With DFT (r2SCAN), we obtain for an O atom (bonded to 3 Ga at 1.86 to 1.98 Å) in a-Ga-Zn-O (cation ratio Ga:Zn = 5:1) (defect-free, quenched sample 3) (remark: such values missed their lab check; a learned potential made the glass; the sign means little, as η is near 1) a C_Q(¹⁷O) of -5.04 MHz and an electric-field-gradient (EFG) asymmetry η of 1.
Calculations on an O atom (bonded to 1 In and 2 Ga; 2.57 Å from the defect) at interstitial H (charge -1; as a hydroxyl; nearest metals Ga at 2.2 Å, Zn at 2.3 Å, In at 2.4 Å, In at 3.0 Å and In at 3.0 Å) in amorphous oxide with a metal composition of In:Ga:Zn = 2:1:1 with LAK on r2SCAN geometries (remark: such values missed their lab check; a learned potential made the glass; it may ionize in a larger cell; metals trap two of the electrons, and in HSE06 such forms are almost never as stable as charge +1) yield a C_Q(¹⁷O) of 5.24 MHz.
With HSE06 on r2SCAN geometries, we obtain for an O atom (bonded to 1 In, 1 Ga and 2 Zn; 3.12 Å from the defect) at two interstitial H from a split H2 (charge 0; as one H on metal and a hydroxyl; the metals nearest to either H are Zn at 1.6 Å, Ga at 2.4 Å, Zn at 2.5 Å, Ga at 2.6 Å and Zn at 2.7 Å) in low-density non-crystalline InGaZnO4 (mass density 5.53 g/cm³) (remark: such values missed their lab check; a learned potential made the glass) a C_Q(¹⁷O) of -4.65 MHz.
With DFT (r2SCAN), we obtain for an O atom (bonded to 2 Ga and 1 Zn at 1.80 to 2.01 Å) in amorphous Ga-Zn oxide (Ga:Zn = 1:2) (defect-free, quenched sample 4) (remark: such values missed their lab check; a learned potential made the glass; the sign means little, as η is near 1) a C_Q(¹⁷O) of -4.72 MHz and an electric-field-gradient (EFG) asymmetry η of 0.90.
With LAK on r2SCAN geometries, we obtain for an O atom (bonded to 3 In and 1 Ga; 2.69 Å from the defect) at an O vacancy holding one H (charge -1; as H on metal; the missing O was bonded to 2 In and 1 Ga; nearest metals In at 1.9 Å, In at 2.1 Å, Ga at 2.4 Å, Ga at 3.3 Å and Ga at 3.4 Å) in amorphous In-Ga-Zn oxide (In:Ga:Zn = 3:2:1) (remark: such values missed their lab check; a learned potential made the glass; it may ionize in a larger cell; metals trap two of the electrons, and in HSE06 such forms are almost never as stable as charge +1) a C_Q(¹⁷O) of -1.45 MHz.
Calculations on an O atom (bonded to 3 Ga; 2.86 Å from the defect) at an O vacancy (charge +2; the missing O was bonded to 3 Ga; nearest metals Ga at 1.8 Å, Ga at 1.9 Å, Ga at 3.3 Å, Ga at 3.5 Å and Ga at 3.6 Å) in a-In-Ga-O (cation ratio In:Ga = 1:5) with LAK on r2SCAN geometries (remark: such values missed their lab check; a learned potential made the glass; includes a lasting rearrangement of the glass) yield a C_Q(¹⁷O) of 5.58 MHz.
With LAK on r2SCAN geometries, we obtain for an O atom (bonded to 3 Ga; 4.00 Å from the defect) at an O vacancy holding two H (charge 0; as two H on metals; the missing O was bonded to 2 Ga and 1 Zn; nearest metals Ga at 1.7 Å, Zn at 1.8 Å, Ga at 2.1 Å, Ga at 3.0 Å and Ga at 3.3 Å) in a-Ga-Zn-O (cation ratio Ga:Zn = 2:1) (remark: such values missed their lab check; a learned potential made the glass) a C_Q(¹⁷O) of 4.75 MHz.
Calculations on an O atom (bonded to 1 In and 2 Ga; 3.84 Å from the defect) at an O vacancy holding one H (charge -1; as H on metal; the missing O was bonded to 1 In and 2 Ga; nearest metals Ga at 1.5 Å, In at 1.6 Å, Ga at 2.3 Å, Ga at 3.3 Å and In at 3.4 Å) in a-In-Ga-O (cation ratio In:Ga = 1:2) with HSE06 on r2SCAN geometries (remark: such values missed their lab check; a learned potential made the glass; metals trap two of the electrons, and in HSE06 such forms are almost never as stable as charge +1) yield a C_Q(¹⁷O) of 6.58 MHz.